DFT results

| Formula | System | Method | Remark | Average Bader charge on the cations of cation plane 1, counting from the surface with positive polarization charge [e] | Average Bader charge on the cations of cation plane 2, counting from the surface with positive polarization charge [e] | Average Bader charge on the cations of cation plane 3, counting from the surface with positive polarization charge [e] |
|---|---|---|---|---|---|---|
| free-standing ZrO₂ slab (parent phase: polar orthorhombic Pca21, orientation: (111), cation layers: 3) | polar axis c, with 4 H2O taken up on each face per 46 Å² cell | r2SCAN+rVV10 | not checked against measurements | 2.68 | 2.68 | 2.69 |